DFT results

rutile (TiO₂), Cl replacing O (ClO) by DFT-r2SCAN => unpaired electron count at charge +1 0.0, unpaired electron count at charge 0 1
dicobalt hexacarbonyl tert-butylacetylene adsorbed on bare C54-TiSi2(001), associative (non-dissociative) adsorption at 0.64 nm⁻² by r²SCAN+rVV10 (remark: partly dissociated, with a bond stretched by over 18%; the thin slab distorts; the surface is metastable, as it has a lower form) => largest Δr(Co–C) upon adsorption 0.218 Å, largest Δr(C–O) upon adsorption 0.205 Å
F_O defect in a-In-Zn-O (In/Zn = 1/2), relative to half a molecule each of F₂ and O₂, electron chemical potential at the CBM, O site originally bonded to Zn at 1.86, 1.90 and 1.90 Å by HSE06 (relaxed in HSE06) (remark: a learned potential made the glass; not checked against measurements; one site in one model) => charged-state formation energy (q = +1) -1.33 eV, charged-state formation energy (q = -1) 0.97 eV
gas-phase reaction Nb(NtBu)(OiPr)3 → Nb(NtBu)(OH)(OiPr)2 + propene by PBE0-D3(BJ) (remark: not checked against measurements) => enthalpy of activation at 298 K (one step) 256.8 kJ/mol, molar entropy of activation for one step at 298 K and 1 bar 18 J/(mol K)